Formula, Symmetry, Case, Functional, Remark, Result
amorphous SiO2 with 4.1 OH/nm², -, "reaction O-[C3H9Si]* + RuCp2 → O-Ru(C5H5)* + [C3H9Si]C5H5 (RuCp2 = bis(cyclopentadienyl)ruthenium) at a full inhibitor layer of (dimethylamino)trimethylsilane (bound by SiMe3(NMe2) + H* → SiC3H9* + C2H7N; 2.8 per nm²), less one molecule per cell,, 1.45 nm² cell", rev-vdW-DF2//r²SCAN+rVV10, not checked against measurements; a higher saddle may lie on the way; an unconfirmed saddle; one patch of a glass that a learned potential made; the slab has a lower form, transition-state energy (relative to the separated reactants) 3.31 eV; activation barrier (from the adsorbed state) 3.95 eV
reaction Al(Me-amd)(CH3)2* → Al(Me-amd)(CH3)* + CH3* on Rh(111), -, "Me-amd: N,N'-dimethylacetamidinate", harmonic transition-state theory on r²SCAN+rVV10//rev-vdW-DF2, the same calculation in rev-vdW-DF2 missed its lab check on barriers; the slab's lower magnetic state isn't used, "log10 of the forward rate constant in s⁻¹ (200 °C) 10.0; log10 of the forward rate constant in s⁻¹ (300 °C) 10.5; log10 of the forward rate constant in s⁻¹ (400 °C) 10.8; log10 of the backward rate constant in s⁻¹ (300 °C, per site at unit coverages) 5.9; log10 of the reaction probability per collision from the gas (300 °C) 0.0"
NH2_ads → NH_ads + H_ads on aluminum-terminated RuAl(100), -, -, harmonic transition-state theory on RPBE//rev-vdW-DF2, -, "log10 of the forward rate constant in s⁻¹ (200 °C) -1.7; log10 of the forward rate constant in s⁻¹ (300 °C) 0.9; log10 of the forward rate constant in s⁻¹ (400 °C) 2.8; log10 of the backward rate constant in s⁻¹ (300 °C, per site at unit coverages) 6.4"
wurtzite GaN, P63mc, "interstitial Ti, net spin 1 μB at charge +3 and 2 μB at charge +2", HISS, one vibration describes it poorly; such values missed their lab check, "Huang Rhys factor (charge +3, from the geometry of charge +2) 38; effective phonon energy (charge +3, along the +3/+2 configuration coordinate) 20 meV; Huang Rhys factor (charge +2, from the geometry of charge +3) 50; effective phonon energy (charge +2, along the +3/+2 configuration coordinate) 21 meV; emission width at 0 K (electron capture at charge +3) 0.35 eV; emission width at 0 K (hole capture at charge +2) 0.29 eV"
a single Au adatom on bare TaC(100), -, unreacted with the surface, DFT-PBEsol, the same calculation in r2SCAN+rVV10 missed its lab check, binding energy against the free atom (positive if bound) 2.82 eV
MoO2Br* → MoO2* + Br* on the Mo/N-terminated β-Mo2N(001) surface, -, -, harmonic transition-state theory on rev-vdW-DF2, "this method missed its lab check on barriers; the barrier may be too low, as DFT didn't follow the whole path", "log10 of the forward rate constant in s⁻¹ (200 °C) 6.5; log10 of the forward rate constant in s⁻¹ (300 °C) 7.6; log10 of the forward rate constant in s⁻¹ (400 °C) 8.4; log10 of the backward rate constant in s⁻¹ (300 °C, per site at unit coverages) 2.0"
gaseous CuCl(OH), -, name: chloro(hydroxo)copper, ωB97M-V//ωB97X-D3(BJ), -, change in the anion's energy on relaxing from the neutral's geometry -0.09 eV
the hcp Ru(0001) / C11b Re2Al(103) junction, -, "listed from the bottom up, matched at 18:6 surface cells, strained by up to 2.8%, close-packed rows parallel", r²SCAN + Landauer transport, this method missed its lab check on sharp joins of pure metals; an idealized interface; it has moments that may be an artifact; a lower structure may exist, specific resistance 1.54 fΩ m²; mean electron reflection probability (incident from the lower Ru) 77.4 %; mean electron reflection probability (incident from the upper Re2Al) 38.7 %; Landauer conductance per area 0.3775 ×10¹⁵ S/m²
Al(C2H5)2(CH3O)(ads) → Al(C2H5)2(ads) + CH3O(ads) on Al3Ta(110) with Al termination, -, -, optB88-vdW//rev-vdW-DF2, the same calculation in rev-vdW-DF2 missed its lab check; the top lies below the separated reactants or products, activation barrier from the adsorbed reactant 0.45 eV; energy of the transition state relative to the gas-phase reactant -1.71 eV
"free-standing HfO2 slab (parent phase: monoclinic P21/c, orientation: (011), cation layers: 8)", -, "2×1 cell, bare", one-shot HSE06 on r²SCAN+rVV10 orbitals and geometries, not checked against measurements; the k-mesh can miss a band edge, "electron affinity (from the bulk band edge, mean of both faces) 1.35 eV"
amorphous In-Ga-Zn oxide (In:Ga:Zn = 1:3:2), -, "Ga atom (neighbours O at 1.83, 1.84, 1.88 and 1.88 Å; nearest metal Zn at 2.85 Å), defect-free, quenched sample 1", DFT-r2SCAN, not checked against measurements; a learned potential made the glass, initial-state Ga 1s binding-energy shift (relative to its element's mean in the defect-free film) 0.14 eV
free pair of neutral oxygen and rhodium atoms, -, "lowest electronic state found, relative to the separate atoms", scalar-relativistic PBE0, not checked against measurements, interaction energy (1 Å apart) 36.84 eV; interaction energy (1.1 Å apart) 19.66 eV; interaction energy (1.2 Å apart) 8.960 eV; interaction energy (1.3 Å apart) 2.510 eV; interaction energy (1.4 Å apart) -1.177 eV; interaction energy (1.5 Å apart) -3.094 eV